{"compound": "scandium iridium silicide Sc4Ir7Si6", "space_group": "Im-3m", "method": "PBEsol, quasi-harmonic to first order", "mean linear thermal expansion from 300 to 1000 K by PBEsol [10⁻⁶/K]": 8.2, "mean linear thermal expansion at 300 K by PBEsol [10⁻⁶/K]": 7.6, "mean Grüneisen parameter at 300 K by PBEsol": 1.85, "thermal pressure coefficient at 300 K by PBEsol [MPa/K]": 4.66}
{"compound": "LaOs4As12", "space_group": "Im-3", "method": "PBEsol, quasi-harmonic to first order", "mean linear thermal expansion from 300 to 1000 K by PBEsol [10⁻⁶/K]": 8.2, "mean linear thermal expansion at 300 K by PBEsol [10⁻⁶/K]": 7.7, "mean Grüneisen parameter at 300 K by PBEsol": 1.55, "thermal pressure coefficient at 300 K by PBEsol [MPa/K]": 3.30}
{"compound": "intermetallic Pt3Ga7", "space_group": "Im-3m", "method": "PBEsol, quasi-harmonic to first order", "mean linear thermal expansion from 300 to 1000 K by PBEsol [10⁻⁶/K]": 11.1, "mean linear thermal expansion at 300 K by PBEsol [10⁻⁶/K]": 10.7, "mean Grüneisen parameter at 300 K by PBEsol": 1.71, "thermal pressure coefficient at 300 K by PBEsol [MPa/K]": 4.06}
{"compound": "dysprosium copper phosphide Dy2CuP2", "space_group": "P6_3/mmc", "method": "PBEsol, quasi-harmonic to first order", "mean linear thermal expansion from 300 to 1000 K by PBEsol [10⁻⁶/K]": 9.9, "mean linear thermal expansion at 300 K by PBEsol [10⁻⁶/K]": 9.3, "mean Grüneisen parameter at 300 K by PBEsol": 1.48, "thermal pressure coefficient at 300 K by PBEsol [MPa/K]": 3.03}
{"compound": "intermetallic Er2NiGa3", "space_group": "Cm", "method": "PBEsol, quasi-harmonic to first order", "mean linear thermal expansion from 300 to 1000 K by PBEsol [10⁻⁶/K]": 14.0, "mean linear thermal expansion at 300 K by PBEsol [10⁻⁶/K]": 13.5, "mean Grüneisen parameter at 300 K by PBEsol": 1.70, "thermal pressure coefficient at 300 K by PBEsol [MPa/K]": 3.80}
{"compound": "intermetallic La2Rh2In", "space_group": "P4/mbm", "method": "PBEsol, quasi-harmonic to first order", "mean linear thermal expansion from 300 to 1000 K by PBEsol [10⁻⁶/K]": 15.4, "mean linear thermal expansion at 300 K by PBEsol [10⁻⁶/K]": 15.1, "mean Grüneisen parameter at 300 K by PBEsol": 2.22, "thermal pressure coefficient at 300 K by PBEsol [MPa/K]": 4.08}
{"compound": "titanium carbide Ti2C", "space_group": "Fd-3m", "method": "PBEsol, quasi-harmonic to first order", "mean linear thermal expansion from 300 to 1000 K by PBEsol [10⁻⁶/K]": 5.3, "mean linear thermal expansion at 300 K by PBEsol [10⁻⁶/K]": 4.4, "mean Grüneisen parameter at 300 K by PBEsol": 0.80, "thermal pressure coefficient at 300 K by PBEsol [MPa/K]": 1.94}
{"compound": "ytterbium telluride YbTe", "space_group": "Fm-3m", "method": "PBEsol, quasi-harmonic to first order", "mean linear thermal expansion from 300 to 1000 K by PBEsol [10⁻⁶/K]": 15.5, "mean linear thermal expansion at 300 K by PBEsol [10⁻⁶/K]": 15.5, "mean Grüneisen parameter at 300 K by PBEsol": 1.46, "thermal pressure coefficient at 300 K by PBEsol [MPa/K]": 2.06}